compound	symmetry	system	theory	remark	result
AlGa	R-3m	(0001) biaxial strain, ε_∥ = -1.5%, ε_⊥ = 0	LDA	-	DOS within ~0.2 eV of E_F 0.390 states/eV per atom; Fermi velocity averaged over the Fermi surface 14.15 10⁵ m/s
palladium monoselenide	P6_3/mmc	-	PET-OMat-S (machine-learned potential)	doubtful: it includes the strain energy of another functional's geometry	heat of formation -0.26 eV atom⁻¹
C8H4As2	P2_1/c	under 4 GPa pressure	optB88-vdW	doubtful	m_e* 0.33 mₑ
NbSnPt2S8	P2/m	-	r2SCAN+rVV10	-	cell volume per atom 20.3 Å3/atom